Computed values

reaction MoO2(acac)2* + O* → MoO2(CH3C(O)CHC(CH2)O)(acac)* + OH* on Mo(321), acac: acetylacetonate; optB88-vdW//rev-vdW-DF2 (remark: this method puts whole depositions too far uphill); ΔE of reaction with adsorbates at infinite separation: -0.94 eV
amorphous Al2O3 surface with an OH density of 7.2 nm⁻², reaction [C4H12NSi]* + Mo(MeCp)(CO)2(NO) → [C4H12NSi]Mo(MeCp)(CO)(NO)* + CO (Mo(MeCp)(CO)2(NO) = dicarbonyl(methylcyclopentadienyl)(nitrosyl)molybdenum) at a full inhibitor layer of bis(dimethylamino)dimethylsilane (bound by SiMe2(NMe2)2 + H* → SiC4H12N* + C2H7N; 1.8 per nm²), less one molecule per cell,, in-plane cell area 1.11 nm²; rev-vdW-DF2//r2SCAN+rVV10 (remark: not checked against measurements; one patch of a glass that a learned potential made; the slab has a lower form); reaction energy with the products still adsorbed, referenced to the separated reactants: 0.73 eV; energy of the separated products relative to the separated reactants: 0.90 eV
a-Si3N4 surface bearing 4.3 NH2 groups and 4.3 NH groups per nm², reaction N-H* + SnCl4 → N-SnCl3* + HCl, in-plane cell area 1.16 nm²; r2SCAN+rVV10 (remark: not checked against measurements; its edge-sharing tetrahedra may be unusually reactive; one patch of a glass that a learned potential made; the slab has a lower form); reaction energy with the products still adsorbed, referenced to the separated reactants: -0.88 eV; energy of the separated products relative to the separated reactants: -0.47 eV; desorption energy E_des of the gas-phase product: 0.41 eV
Si(001)-(2×1) with no spectator adsorbates around the reaction site, reaction SiH2* → Si* + H2(g) (elimination from an adsorbed fragment; the group's H leaves with one of its own H atoms) bridging neighbouring atoms of two dimers in one row (Si and Si), in-plane supercell area 2.36 nm²; r2SCAN+rVV10 (remark: not checked against measurements; the reference surface relaxed to a lower form); net reaction energy to the desorbed, separated products: 1.26 eV; reaction energy ΔE before by-product desorption, products adsorbed: 1.25 eV; desorption energy E_des (gaseous product): 0.02 eV
SiIOCH(CH2N(CH3)2)(CH3)* → SiOCH(CH2N(CH3)2)(CH3)* + I* on the Ni/Si-terminated NiSi(111) surface; rev-vdW-DF2 (remark: not checked against measurements); ΔE of reaction with adsorbates at infinite separation: -1.05 eV
CH3C(CH)CHC(CH2)CH3* → CH3C(C)CHC(CH2)CH3* + H* on Ru(0001); RPBE//rev-vdW-DF2 (remark: not checked against measurements); ΔE of reaction with adsorbates at infinite separation: -0.41 eV
reaction TaH3Cp2* + H* → TaH3(Cp)* + CpH* on Si-terminated TaSi2(10-12); RPBE//rev-vdW-DF2 (remark: this method puts whole depositions too far uphill; the surface itself rearranges); ΔE of reaction with adsorbates at infinite separation: -0.75 eV
reaction SiIN(C(CH3)(NCH3))(CH3)* → SiN(C(CH3)(NCH3))(CH3)* + I* on Sc/Si-terminated ScSi(010) (axes c < a < b); r2SCAN+rVV10//rev-vdW-DF2 (remark: not checked against measurements; the program warned about an electronic state); ΔE of reaction with adsorbates at infinite separation: -1.42 eV
amorphous SiO2 surface with an OH density of 4.1 nm⁻², reaction O-H* + AlMe2(OiPr) → O-AlMe(OiPr)* + CH4 (AlMe2(OiPr) = isopropoxodimethylaluminium) at a full inhibitor layer of (dimethylamino)trimethylsilane (bound by SiMe3(NMe2) + H* → SiC3H9* + C2H7N; 2.8 per nm²), less one molecule per cell,, in-plane cell area 1.45 nm²; HSE06-D3(BJ)//r2SCAN+rVV10 (remark: not checked against measurements; one patch of a glass that a learned potential made; the slab has a lower form); reaction energy with the products still adsorbed, referenced to the separated reactants: -2.10 eV
the reaction cyclo[CH(O)CHCHCHCH]* → (Cp)* + O* on Rh(111) precovered with 9.9 O per nm², 1.01 nm² cell; r2SCAN+rVV10//rev-vdW-DF2 (remark: not checked against measurements; the layer rearranges into a higher form than its reference, and a lower one may exist; the search may have missed a lower arrangement of the layer; the slab's lower magnetic state isn't used); ΔE of reaction with adsorbates at infinite separation: -0.42 eV
TiN(111) with a full monolayer of O at the next-layer N lattice sites and 1/3 ML H bonded to O, reaction OH* + BuSH → SBu* + H2O (BuSH = butanethiol), in-plane cell area 0.93 nm²; r2SCAN+rVV10 (remark: not checked against measurements); energy of the separated products relative to the separated reactants: 0.30 eV
dissociation of Ta(NH2)Cl4* into Ta(NH)Cl4* and H* on N-terminated ε-TaN(10-11); rev-vdW-DF2 (remark: this method puts whole depositions too far uphill; a bond is so stretched that an adsorbate may be little more than its pieces); ΔE of reaction with adsorbates at infinite separation: -1.05 eV
hydroxylated m-ZrO2(-111) with 4.5 bridging OH/nm², reaction O-H* + Hf(MeCp)2Me(OMe) → O-Hf(MeCp)2Me* + MeOH (Hf(MeCp)2Me(OMe) = methoxo(methyl)bis(methylcyclopentadienyl)hafnium), in-plane cell area 1.33 nm²; r2SCAN+rVV10 (remark: not checked against measurements); reaction energy with the products still adsorbed, referenced to the separated reactants: -1.78 eV; energy of the separated products relative to the separated reactants: -0.94 eV; desorption energy E_des of the gas-phase product: 0.84 eV
unpassivated, adsorbate-free Si(001) surface, 2×1, reaction AsH3(g) → AsH2* + H* (dissociative adsorption) at the two atoms of one dimer (bare Ge and bare Ge), in-plane supercell area 2.36 nm²; HSE06-D3(BJ)//r2SCAN+rVV10 (remark: not checked against measurements); ΔE_rxn from the separated reactants to the product: -1.95 eV
reaction Ir(CH3C(O)CC(CH3)O)(acac)2* → Ir(acac)2* + CH3C(O)CC(CH3)O* on Ir(211), acac: acetylacetonate; optB88-vdW//rev-vdW-DF2 (remark: this method puts whole depositions too far uphill); ΔE of reaction with adsorbates at infinite separation: -1.93 eV
the reaction COH* → CO* + H* on Si-terminated MnP-type RhSi(011) (axes b < a < c); optB88-vdW//rev-vdW-DF2 (remark: not checked against measurements); ΔE of reaction with adsorbates at infinite separation: -1.47 eV
H-covered Si(001)-2×1, with one P atom just under the site, reaction BH3(g) + H* → BH2* + H2(g) (exchange with a surface group; the two bonds swap partners) at a surface Si atom, in-plane supercell area 2.36 nm²; rev-vdW-DF2//r2SCAN+rVV10 (remark: not checked against measurements; a state may be no true minimum); energy of the adsorbed products relative to the separated reactants, before desorption: -0.35 eV; desorption energy E_des (gaseous product): 0.02 eV
reaction HBr* → Br* + H* on Si-terminated ZrSi2(021) (axes c < a < b); rev-vdW-DF2 (remark: not checked against measurements); ΔE of reaction with adsorbates at infinite separation: -2.02 eV
dissociation of adsorbed HCN into adsorbed CN and H on Mo/Si-terminated tetragonal MoSi2(110); rev-vdW-DF2 (remark: not checked against measurements); ΔE of reaction with adsorbates at infinite separation: 0.94 eV
the reaction Al(N(CH3)2)2F* → Al(N(CH3)2)2* + F* on Al-terminated Al3Ta(110); r2SCAN+rVV10//rev-vdW-DF2 (remark: this method puts whole depositions too far uphill); ΔE of reaction with adsorbates at infinite separation: 0.90 eV
the reaction MoO(OH)Br2* → MoO2Br2* + H* on Mo/N-terminated β-Mo2N(001); RPBE//rev-vdW-DF2 (remark: this method puts whole depositions too far uphill); ΔE of reaction with adsorbates at infinite separation: -0.75 eV
loss of one O atom from adsorbed WO2 to the surface, forming WO* and O*, on Si-terminated WSi2(112) in the tetragonal phase; rev-vdW-DF2 (remark: this method puts whole depositions too far uphill; the surface itself rearranges); ΔE of reaction with adsorbates at infinite separation: 0.23 eV
hydroxylated wurtzite ZnO(0001), OH_br density = 5.6 nm⁻² (br = bridging), reaction O-H* + WF6 → O-WF5* + HF (first ligand exchange), in-plane supercell area 1.08 nm²; r2SCAN+rVV10 (remark: not checked against measurements; the polar slab has an unscreened field); overall reaction energy, from separated reactants to separated products: -1.65 eV; reaction energy at the most stable site found, from separated reactants to separated products: -1.74 eV; energy of the adsorbed products relative to the separated reactants, before desorption: -2.51 eV; desorption energy E_des (gaseous product): 0.86 eV
otherwise clean pseudomorphic Si0.25Ge0.75(001)-2×1 on Si (−3.0% in-plane strain), reaction H* + H* → H2(g) (recombinative desorption) at neighbouring atoms of two dimers in one row (Si-H and Si-H), in-plane supercell area 2.36 nm²; RPBE//r2SCAN+rVV10 (remark: not checked against measurements; a state with two lone dangling bonds may have a lower, spin-polarized form; one random arrangement of the alloy); net reaction energy to the desorbed, separated products: 1.30 eV; reaction energy ΔE before by-product desorption, products adsorbed: 1.32 eV; desorption energy E_des (gaseous product): -0.02 eV